{"formula": "defect-free Si-O bonding site near the interface of an a-SiO2 film on a-InGaZnO4 (model 2)", "case": "2.1 Å into the amorphous SiO2 from interface 1, total charge 0, reaction: Si-O + a free H atom → Si• + H-O", "xc": "r²SCAN+rVV10 + transition-state theory with a kT/h prefactor", "remark": "one path at one site in one model; an end point may not be fully relaxed; a higher saddle may be missing; more than one step, with one saddle converged; not checked against measurements", "log10 k_f (k_f in s⁻¹, ZPE-corrected) at 125 °C": 1.7, "log10 k_f (k_f in s⁻¹, ZPE-corrected) at 400 °C": 6.5}
{"formula": "C dangling bond (three Si back bonds) near the interface of SiO2 with the polar faces of 4H-SiC", "case": "0.8 Å into the 4H-SiC from interface 2, the C face, (000-1), of 4H-SiC against SiO2, total charge 0, reaction: C-H → bare C + H on a nearby anion", "xc": "HISS + transition-state theory with a kT/h prefactor", "remark": "one path at one site in one model; the same calculation in HSE06 missed its lab check", "log10 k_f (k_f in s⁻¹, ZPE-corrected) at 125 °C": -22.4, "log10 k_f (k_f in s⁻¹, ZPE-corrected) at 400 °C": -7.7}
{"formula": "Si dangling bond (backed by two Si and one O) near the interface of SiO2 on Si(001) (model 3)", "case": "0.7 Å into the Si from interface 2, total charge 0, reaction: Si• + H2 → Si-H + H", "xc": "HISS + transition-state theory with a kT/h prefactor", "remark": "one path at one site in one model; the released atom ends up bonded, not free; the same calculation in HSE06 missed its lab check", "log10 k_f (k_f in s⁻¹, ZPE-corrected) at 125 °C": 6.7, "log10 k_f (k_f in s⁻¹, ZPE-corrected) at 400 °C": 9.5, "log10 of the reverse-reaction rate per second with zero-point vibrational energy correction, 125 °C": 6.7, "log10 of the reverse-reaction rate per second with zero-point vibrational energy correction, 400 °C": 9.5}